YFe2Ge2 [I4/mmm]
functional: DFT-r2SCAN
ρλ along the worst axis: 20.7 ×10⁻¹⁶ Ω m²
spin polarization P of the electric current: 64 %